Computed values

NaTl3F6 [Fm-3m]
functional: r2SCAN
net magnetic moment μ: 0.00 μB per atom

Sr4Nb3O10 [I4/mmm]
functional: r2SCAN
E_f: -3.08 eV/atom

AgIn3Sb2Te2 [Fmm2], no spin
functional: r2SCAN
average volume per atom: 34.9 Å³/atom

FeGeO3 clinopyroxene [C2/c]
functional: derived from the RPA on the spins' coupling (on r²SCAN+U's orbitals)
remark: too small to rank the orders
RPA energy of the ferromagnetic state relative to the most stable antiparallel order: 2 meV per magnetic atom

Mn₆Co₆Ga₃Ge (manganese cobalt gallium germanide) [R-3m], (01-12) face
functional: r2SCAN
E_surf: 1.92 J/m^2

Cs₂CaBr₄ (cesium calcium bromide) [I4/mmm]
functional: r²SCAN+rVV10
mass density: 3.68 g/cm3
decomposition energy (negative if stable): 8 meV atom⁻¹
atomization energy per atom: 3.58 eV/atom

BiSc(BO3)2 [R-3]
functional: r²SCAN+rVV10
net magnetic moment μ: 0.00 μB per atom

Ta5Sn [Cmmm]
functional: derived from VASP (r²SCAN) and from the RPA on formation and cohesion (on r²SCAN's orbitals)
formation energy difference (RPA − DFT): -0.026 eV/atom

low-temperature Al₁₁Mn₄(103) surface
functional: r2SCAN
E_surf: 1.54 J/m^2

wolframite indium niobate
functional: r2SCAN
mass density: 6.22 g/cm3
decomposition energy (negative if stable): -54 meV atom⁻¹
atomization energy per atom: 5.85 eV/atom

Li₃PaSe₄ (lithium protactinium selenide) [P2/c]
functional: HSE06
calculated minimum direct band gap: 2.30 eV

Sc₃Fe₈Al intermetallic [R3m]
functional: r2SCAN
shear modulus μ: 69 GPa
Young's modulus E: 173 GPa